| Compound | Space group | Theory | Result |
|---|---|---|---|
| Ag3FeCl2F6 | C2/m | r2SCAN+U | mean Bader basin volume (Ag) 16.9 Å³; mean Bader basin volume (Fe) 7.4 Å³; mean Bader basin volume (Cl) 24.4 Å³; mean Bader basin volume (F) 14.4 Å³ |
| As2 Pd2 Sr1 | I4/mmm | DFT (r2SCAN) | mean Bader charge (Sr) 1.42 e; mean Bader charge (Pd) -0.32 e; mean Bader charge (As) -0.39 e |
| CrAgAu6 | P4/mmm | DFT (r2SCAN) | plasma frequency 5.83 eV; rms Fermi velocity 9.11 ×10⁵ m/s; resistivity times mean free path 14.1 ×10⁻¹⁶ Ω m²; lowest plasma frequency 5.59 eV; highest plasma frequency 5.95 eV; resistivity times mean free path along best axis 13.9 ×10⁻¹⁶ Ω m² |
| Au1 Si2 Y2 | P4/mbm | DFT (r2SCAN) | interband ε2 (3 eV) 14; interband ε2 (5 eV) 7.6 |
| Cu1 Ga5 Sc3 | P-62m | DFT (r2SCAN) | nearest neighbours (Ga–Ga) 2.56 Å; nearest neighbours (Cu–Ga) 2.57 Å; nearest neighbours (Sc–Cu) 2.74 Å |
| N4 Sm2 U1 | Pbam | r2SCAN shifted to the HSE06 gap | refractive index at long wavelengths 2.75; electronic permittivity 7.58; refractive index at 589 nm 2.96; birefringence at long wavelengths 0.062; birefringence at 589 nm 0.059; onset of direct absorption at 1 per μm 2.82 eV |
| Ag3 F1 Se1 | P21/c | DFT (r2SCAN) | electrons per atom (filled shells, Ag 4d) 9.8; band centre from the valence band top (filled shells, Ag 4d) -3.38 eV; electrons per atom (filled shells, Se 4p) 4.8; band centre from the valence band top (filled shells, Se 4p) -2.89 eV; electrons per atom (filled shells, F 2p) 5.7; band centre from the valence band top (filled shells, F 2p) -3.97 eV |
| Ca2 O6 Tc1 Y1 | P21/c | DFT (r2SCAN) | volume 12.8 Å³ per atom |
| La1 Mg1 Sc1 Zn1 | P4mm | DFT (r2SCAN) | shear modulus 24.1 GPa; Young's modulus 61.9 GPa; Poisson ratio 0.28; density 4.60 g/cm³; hydrostatic bulk modulus 47.9 GPa; universal anisotropy index 2.1 |
| C4 Hf3 Sc1 | P2/c | DFT (r2SCAN) | states at the Fermi level 0.28 per eV per atom |
| K4MnNp3O12 | Im-3m | DFT (r2SCAN) | sizes of spin moments (with spin-orbit coupling, Mn) 4.21 μB; sizes of spin moments (with spin-orbit coupling, Np) 0.98 μB |
| scheelite-type sodium bismuth tungstate | I-4 | r2SCAN shifted to the HSE06 gap with spin–orbit coupling | onset of direct absorption at 1 per μm 4.13 eV; calculated onset above band gap 0.44 eV; onset of direct absorption at 10 per μm 4.20 eV; direct absorption at 589 nm 0.00 per μm; efficiency of an ideal solar cell 0.5 μm thick by direct absorption 0.0 % |